## CsLi2LaI6 (space group R-3)
r2SCAN+rVV10 shifted to the HSE06 gap results
refractive index at 589 nm (across c): 1.87
refractive index at 589 nm (along c): 1.84

## CaW2Al4 (space group I4/mmm)
DFT (r2SCAN) results
absorption of a small sphere in water (400 to 700 nm): 15 μm²/μm³
absorption of a small sphere in water (700 to 1350 nm): 6.5 μm²/μm³

## C10H8CdCl2I2N2 (space group P2_1/c)
r2SCAN+rVV10 results
mean Bader basin volume (N): 14.4 Å³
mean Bader basin volume (H): 6.4 Å³
mean Bader basin volume (Cd): 17.4 Å³
mean Bader basin volume (C): 10.8 Å³
mean Bader basin volume (I): 45.8 Å³
mean Bader basin volume (Cl): 33.0 Å³

## NH4Sb4F13 (space group I-4)
DFT (r2SCAN) results
calculated least direct gap: 5.43 eV
calculated band gap with spin-orbit coupling: 5.18 eV

## Zr4TiZn7 (space group P-1)
DFT (r2SCAN) results
field gradient Vzz (Ti): -2.75 ×10²¹ V/m²
field gradient's asymmetry (Ti): 0.91
quadrupole coupling size (Ti): 16.4 MHz
highest NQR line (Ti): 3.20 MHz

## AgInBi (space group F-43m)
r2SCAN+rVV10 results
volume: 26.4 Å³ per atom

## C10H10AgClN4O4S (space group P2_12_12)
r2SCAN+rVV10 results
calculated band gap: 2.93 eV

## Pt6AgSb (space group Fm-3m)
DFT (r2SCAN) results
unscreened plasma energy of free electrons: 4.20 eV
lowest plasmon: 23.36 eV
plasmonic quality −ε1/ε2 at 633 nm: 0.05
sunlight absorbed by an opaque piece: 37 %
daylight through a 10 nm film: 16 %
mean interband ε2 from 800 to 2500 nm: 47

## K2PtO3 (space group P6_3/mcm)
r2SCAN + SOC results
r2SCAN gap with the coupling: 2.14 eV

## CaMnInCl5 (space group C2/c)
r2SCAN+U+rVV10 results
energy above hull: 63 meV/atom
density: 2.77 g/cm³

## EuVF6 (space group R-3)
r2SCAN+U results
mean Bader basin volume (Eu): 16.6 Å³
mean Bader basin volume (V): 7.2 Å³
mean Bader basin volume (F): 16.3 Å³

## MnAl2Ge (space group Cmcm)
DFT (r2SCAN) results
volume: 14.9 Å³ per atom

## BaY4Al5 (space group P4/mmm)
DFT (r2SCAN) results
reflectance (450 nm): 57 %
reflectance (550 nm): 59 %
reflectance (633 nm): 60 %
reflectance (650 nm): 60 %

## MgAg5Zn4 (space group P4/mmm)
DFT (r2SCAN) results
nearest neighbours (Ag–Zn): 2.71 Å
nearest neighbours (Mg–Ag): 2.87 Å

## MgZrZn4 (space group P6/mmm)
DFT (r2SCAN) results
mean interband ε2 from 800 to 2500 nm: 14

## ZrVGe (space group P4/nmm)
DFT (r2SCAN) results
electrons per atom (filled shells, Zr 4d): 3.1
band centre from the Fermi level (filled shells, Zr 4d): -1.90 eV
electrons per atom (filled shells, V 3d): 3.9
band centre from the Fermi level (filled shells, V 3d): -1.58 eV
electrons per atom (filled shells, Ge 4s): 1.3
band centre from the Fermi level (filled shells, Ge 4s): -9.16 eV